Calculated properties

At the r2SCAN level, Ru on C's site in C (Fd-3m) (charge +1, 1 unpaired electron) (remark: rough, as its electronic state depends on the k-points) shows a Ru off-centering distance d_off of 0.01 Å.